First-principles data

A Ga-on-Zn substitution (GaZn) in hexagonal ZnNaP [#194] (site fraction 1/8) was studied in r2SCAN, where its ΔE_sub equals 1.20 eV.

Within optB88-vdW, Lu at a substitutional site (Lu_V) in body-centered cubic vanadium metal (site fraction 1/32) (remark: doubtful: it includes the strain energy of another functional's geometry) is found to have a ΔE_sub of 1.82 eV.

S substituting for Se in Cs2Li2ZrSe4 [C222] (1 in 16) was studied in r2SCAN, where its ΔE_sub equals -0.22 eV.

A Ga-on-Zn substitution (GaZn) in monoclinic ZnSr2O3 [#15] (site fraction 1/4) was studied in PBEsol, where its ΔE_sub equals 0.59 eV.

Within WC, a Sr-on-Y substitution (SrY) in tetragonal Al6Y [#125] (site fraction 1/4) (remark: doubtful: it includes the strain energy of another functional's geometry) is found to have a ΔE_sub of 0.72 eV.

Within PBEsol+D3(BJ), a Sb-on-Sn substitution (SbSn) in stannite-type SnHgCu2Te4 (site fraction 1/4) (remark: doubtful: it includes the strain energy of another functional's geometry) is found to have a ΔE_sub of 0.97 eV.

Within HSE06, a Hf-on-Pd substitution (HfPd) (site 1 of 2) in alpha-Pd3Nb (site fraction 1/27) is found to have a ΔE_sub of 0.76 eV.

Within PET-OMat-S (machine-learned potential), Ga substituting for Si (site 1 of 3) in Y2FePt3Si4 [C222] (1 in 12) is found to have a ΔE_sub of 0.20 eV.

A Mg-on-Sn substitution (MgSn) (next to 4 Au and 2 Sb) in tetragonal Sn3AuSb2 [#139] (site fraction 1/15) was studied in HSE06, where its ΔE_sub equals -0.47 eV.

Within r²SCAN+D3(BJ)-ATM, a Sn-on-Se substitution (SnSe) in cinnabar-type mercury(II) selenide (site fraction 1/12) (remark: doubtful: it includes the strain energy of another functional's geometry) is found to have a ΔE_sub of 1.61 eV.

Within r²SCAN+D3(BJ), Sb substituting for Ta in 2H-TaSe2 [P63/mmc] (1 in 8) is found to have a ΔE_sub of 3.56 eV.

Ge substituting for Sn in TiV5Sn2 [P-4m2] (1 in 8) was studied in r2SCAN, where its ΔE_sub equals -0.95 eV.

Within r²SCAN+SOC, Zn substituting for Cu in NbPtCu4 [F-43m] (1 in 16) (remark: doubtful: it includes the strain energy of another functional's geometry) is found to have a ΔE_sub of -0.21 eV.

A Mn-on-Ta substitution (MnTa) in A15 AuTa3 (site fraction 1/24) was studied in MACE-MPA-0 (machine-learned potential), where its ΔE_sub equals 0.16 eV.

A Fe-on-Co substitution (FeCo) in Heusler AlCo2Ti [#225] (site fraction 1/16) was studied in PBEsol, where its ΔE_sub equals 0.14 eV.

As substituting for Sn in SnSi7 [I-42m] (1 in 4) was studied in PBEsol, where its ΔE_sub equals 0.04 eV.

Within r2SCAN, a Mo-on-Sb substitution (MoSb) in rhombohedral KB2SbO6 [#148] (site fraction 1/4) (remark: doubtful: two programs disagree under PBEsol) is found to have a ΔE_sub of -1.07 eV.

Within SevenNet-0+D3(BJ) (machine-learned potential), a S-on-O substitution (SO) (site 3 of 4) in triclinic CuRb4Si2O7 [#2] (site fraction 1/14) is found to have a ΔE_sub of 2.49 eV.

An As-on-Si substitution (AsSi) in monoclinic Au3BaSi [#11] (site fraction 1/6) was studied in N12 (remark: doubtful: it includes the strain energy of another functional's geometry), where its ΔE_sub equals 0.33 eV.

Within rVV10, a Re-on-Si substitution (ReSi) in orthorhombic silicon(IV) selenide (site fraction 1/16) is found to have a ΔE_sub of 2.69 eV.

Bi substituting for Rh in MgRhF6 [R-3] (1 in 4) was studied in SevenNet-0 (machine-learned potential), where its ΔE_sub equals -2.80 eV.

Within PET-OMat-S (machine-learned potential), an Ag-on-K substitution (AgK) in hexagonal CuKS [#194] (site fraction 1/8) is found to have a ΔE_sub of 2.21 eV.

Within rev-vdW-DF2, Li substituting for Mg (12-fold site) in Mg8YAg4 [C2/m] (1 in 16) (remark: doubtful: it includes the strain energy of another functional's geometry) is found to have a ΔE_sub of -0.03 eV.

A S-on-O substitution (SO) (site 5 of 7) in monoclinic Mo2Zn3O9 [#11] (site fraction 1/36) was studied in r2SCAN, where its ΔE_sub equals 2.53 eV.

A Te-on-P substitution (TeP) (site 2 of 5) in monoclinic SbP5 [#8] (site fraction 1/30) was studied in rVV10 (remark: doubtful), where its ΔE_sub equals 0.81 eV.

An Ir-on-Pt substitution (IrPt) in trigonal Pt2YB [#153] (site fraction 1/18) was studied in PBEsol, where its ΔE_sub equals 0.55 eV.

Within r2SCAN, Ca substituting for Sr (18-fold site) in Sr3Ag9In2 [C2/m] (1 in 6) is found to have a ΔE_sub of 0.32 eV.

Within r2SCAN, an Al-on-Sn substitution (AlSn) in tetragonal SnCu2Au2 [#127] (site fraction 1/6) is found to have a ΔE_sub of -0.41 eV.

Within PET-OMat-S (machine-learned potential), a Zn-on-Al substitution (ZnAl) in rhombohedral AlPd2Ba [#166] (site fraction 1/8) is found to have a ΔE_sub of 0.52 eV.

Within SOGGA, a Ge-on-Sn substitution (GeSn) in rhombohedral Sn3Au2Pt [#167] (site fraction 1/12) (remark: doubtful: it includes the strain energy of another functional's geometry) is found to have a ΔE_sub of 0.53 eV.

Within HSE06, a Mn-on-Ru substitution (MnRu) in fcc ruthenium monohydride (site fraction 1/16) is found to have a ΔE_sub of -0.71 eV.

Sb substituting for Sn in Ca2SnGeTe4 [P2/m] (1 in 4) was studied in r2SCAN, where its ΔE_sub equals 1.54 eV.